DFT results

| Compound | Space group | Method | Theoretical G0W0+SOC direct band gap [eV] | Theoretical energy of the minimum direct gap above Eg in G₀W₀ with SO coupling [eV] |
|---|---|---|---|---|
| tetragonal ordered Cd₀.₇₅Zn₀.₂₅Te | I4̄2m, #121 | G0W0 from r2SCAN (with r2SCAN's spin-orbit coupling added) | 1.75 | 0.00 |
| Bi7Ta3O18 | P1 | G0W0 from r2SCAN (with r2SCAN's spin-orbit coupling added) | 3.81 | 0.15 |
| cubic LiBa₄B₃N₆ | Im3̄m, #229 | G0W0 from r2SCAN (with r2SCAN's spin-orbit coupling added) | 4.38 | 0.62 |
| orthorhombic RhSnS | Pbca, #61 | G0W0 from r2SCAN (with r2SCAN's spin-orbit coupling added) | 0.95 | 0.07 |
| monoclinic BiScO₃ | - | G0W0 from r2SCAN (with r2SCAN's spin-orbit coupling added) | 4.09 | 0.16 |
| MgHgCd2Se4 | I-42m | G0W0 from r2SCAN (with r2SCAN's spin-orbit coupling added) | 1.77 | 0.00 |
| monoclinic BiAl(BO₃)₂ | C2, #5 | G0W0 from r2SCAN (with r2SCAN's spin-orbit coupling added) | 6.68 | 0.24 |
| orthorhombic Ca₂ZrO₄ | Pbam, #55 | G0W0 from r2SCAN (with r2SCAN's spin-orbit coupling added) | 6.23 | 0.00 |